1. adsorbed AlH(CH3)Cl on Al/Sc-terminated Al3Sc(111): rev-vdW-DF2 (remark: this method missed its lab check on binding energies; some starts fell apart, so it may be short-lived) harmonic free energy of adsorption at 10 Pa (200 °C) -0.39 eV, harmonic free energy of adsorption at 10 Pa (300 °C) -0.13 eV, harmonic free energy of adsorption at 10 Pa (400 °C) 0.13 eV
2. amorphous Ta2O5 with 4.7 OH per 100 Å² of surface, reaction O-H* + Ru(tmm)(CO)3 → O-Ru(CO)3(tmm·H)* (Ru(tmm)(CO)3 = tricarbonyl(trimethylenemethane)ruthenium) at a full inhibitor layer of ethanol (bound by EtOH + OH* → C2H5O* + H2O; 4.7 per nm²), less one molecule per cell,, 1.27 nm² cell, gas at 10 Pa: transition-state theory on rev-vdW-DF2//r²SCAN+rVV10 (remark: not checked against measurements; one patch of a glass that a learned potential made; the product can fall back, so it assumes a further step that takes 1 s; the slab has a lower form; with estimated vibrations) log10 of the net rate per site in s⁻¹, ignoring competing reactions (150 °C) -10.1, log10 of the net rate per site in s⁻¹, ignoring competing reactions (250 °C) -9.9, log10 of the net rate per site in s⁻¹, ignoring competing reactions (350 °C) -10.6
3. reaction NO* → N* + O* on Si-terminated ZrSi2(021) (axes c < a < b): RPBE//rev-vdW-DF2 (remark: not checked against measurements; the surface itself rearranges) reaction energy (each species adsorbed separately) -3.15 eV
4. reaction between 1 mol of MoBr4 gas and 4/3 mol of (CH3)3CNH2 gas giving 1 mol of solid Mo, 4/3 mol of CH3C(CH2)CH3 gas, 2/3 mol of N2 gas and 4 mol of HBr gas: r²SCAN+rVV10//rev-vdW-DF2 (remark: this method missed its lab check, putting depositions too far uphill) electronic reaction energy 3.58 eV, reaction free energy with each gas at 1 bar (200 °C) 0.63 eV, reaction free energy with each gas at 1 bar (300 °C) 0.13 eV, reaction free energy with each gas at 1 bar (400 °C) -0.37 eV
5. fcc Ir Σ9 (221)[1-10] symmetrical tilt grain boundary containing Mn, substituting for Ir, 2.25 solute atoms per nm²: PBEsol + Landauer transport (remark: the same calculation in r2SCAN missed its lab check on pure metals' clean boundaries; what a magnetic solute adds depends strongly on the functional; may not be converged) specific resistance of one spin channel alone (spin up) 1.28 fΩ m², specific resistance of one spin channel alone (spin down) 1.52 fΩ m²
6. parallel bilayer of WSi2N4 on MoSi2N4 in AbBcBbA BcCaCcB stacking, sites lettered from the bottom, anions in capitals, strained to a common lattice: optB86b-vdW (remark: not checked against measurements) electrostatic potential step (vacuum above minus below) 140.7 mV, interlayer shear mode of rigid layers 16.4 cm-1, interlayer breathing mode of rigid layers 30.3 cm-1
7. the gas-phase reaction Rh(allyl)(C2H4)2 → Rh(allyl)(C2H4) + C2H4: PBE0-D3(BJ) (remark: not checked against measurements) bond dissociation enthalpy at 298 K 127.5 kJ/mol, reaction entropy at 298 K and 1 bar 172 J/(mol K)
8. amorphous mixed oxide of indium, gallium and zinc in the atomic proportions 1:1:2, Zn atom (neighbours O at 1.94, 1.98 and 2.12 Å; H at 1.66 Å; nearest metal Zn at 2.89 Å; 1.66 Å from the defect) at an O vacancy holding one H (charge +1; as H on metal; the missing O was bonded to 1 Ga and 2 Zn; nearest metals Zn at 1.7 Å, Zn at 1.8 Å, Ga at 2.6 Å, Zn at 3.1 Å and Ga at 3.2 Å): r²SCAN ΔSCF (remark: not checked against measurements; a learned potential made the glass; without the cell's charged background, about 0.2 eV higher per unit of positive charge) core-level Zn 2p binding-energy shift (relative to its element's mean in the defect-free film) 0.19 eV